formula; symmetry; method; remark; result; experiment
MgCdTeSe; R3m; hybrid DFT (HSE06); -; calculated minimum direct band gap 1.80 eV; -
TlTmTe2; R-3m; an optimally tuned hybrid (PBE-based); 4f levels left out; "calculated direct–fundamental bandgap difference (optimally tuned hybrid functional) 1.03 eV; tuned short-range Hartree–Fock exchange fraction 31.2 %; second central moment of the Wannier function used in the tuning procedure 4.54 Å²"; -
BaAgGa6; P4/mmm; DFT (r2SCAN); -; bulk resistivity at room temperature 26.0 μΩ-cm; -
Y2GeS; R-3m; DFT (r2SCAN); -; "root mean square Fermi velocity 5.59 10⁵ m/s; a-axis plasma frequency 2.54 eV; plasma frequency along the b axis 2.54 eV; intraband plasma frequency for c-axis polarisation 2.11 eV"; -
RhSbS; P213; hybrid DFT (HSE06); -; "calculated minimum direct band gap 1.82 eV; calculated band gap with SOC 1.44 eV"; -
CsSn6Te8; C2/m; r²SCAN+rVV10, from the Fermi surface; -; mean plasma frequency 2.21 eV; -
MnN; R3m; hybrid DFT (HSE06); -; "maximum atomic magnetic moment μ_max 3.31 Bohr magnetons; μ_0M_s 0.00 T; min(E_non-FM) − EFM -58 meV per magnetic atom"; MnN (θ, tetragonally distorted rocksalt, I4/mmm): ordered moment = 3.3 μB (for Mn, 298 K, neutron powder diffraction)
ScZrTcRu; F-43m; DFT-PBEsol; -; magnetic moment 0.00 μB per atom; -